PdSnSe4 (C2/m) (started as P-1) was studied in r2SCAN+rVV10, where its shortest interatomic distance involving Pd equals 2.528 angstrom.